Simulation summary

Calculations on the Ca_i defect in ordered InAs0.75P0.25 (space group Pmm2, orthorhombic) with r²SCAN+rVV10 yield a ΔV on adding one Ca atom of 34.0 Å^3 and a change in the cell's net magnetic moment due to a single calcium interstitial of 0.00 μ_B.